Crystal  Case  Theory  Remark  Net spin on all the Hf atoms [electrons]  Net spin on all the O atoms [electrons]  Net spin on all the Si atoms [electrons]
ferroelectric orthorhombic hafnium dioxide  Si dopant on a Hf site neighboring a Si dopant on a Hf site (Si_Hf–Si_Hf), q = +1, S = 1/2, approximately C1 symmetry  DD-PBE0 on HSE06 geometries  a lower, rearranged state exists; the electron may be partly the host's own  -0.01  1.03  -0.02